| formula | symmetry | theory | theoretical min. direct gap [eV] |
|---|---|---|---|
| Rb2 Te1 | P6₃/mmc, No. 194 | DFT-PBEsol | 1.441 |